[LDA] PbSnO₂ in P4mm, No. 99, free-standing 2D crystal, 1 monolayer (remark: doubtful: it includes the strain energy of another functional's geometry): energy of formation = -1.31 eV per atom
[EAM (force field)] L12 AuPd₃ in Pm3̄m, No. 221, (111) face, d_slab = 4.5 Å: surface energy = 1.35 J/m²